{"formula": "bare copper(111) versus amorphous SiO2, OH coverage 4.1 nm⁻²", "case": "initial uptake of MoCl5 after the inhibitor acetylacetone (enol) (100 Pa; a full layer wherever it stays), under 10 Pa of precursor", "xc": "transition-state theory on optB88-vdW//r2SCAN+rVV10 (no better than guessing on published processes)", "remark": "r2SCAN+rVV10 missed its lab check on sticking probabilities; first steps on ideal surfaces, not a film's selectivity; one patch of a glass that a learned potential made; the slab has a lower form; this approach missed its lab check on selectivity; uptake on Cu(111) may be too high; uptake on SiO2 may be too low", "base-10 logarithm of the uptake rate on Cu(111) relative to SiO2 at 250 °C": 0.0, "base-10 logarithm of the uptake rate on Cu(111) relative to SiO2 at 400 °C": 0.4, "base-10 logarithm of the uptake rate on Cu(111) relative to SiO2 at 550 °C": 0.3}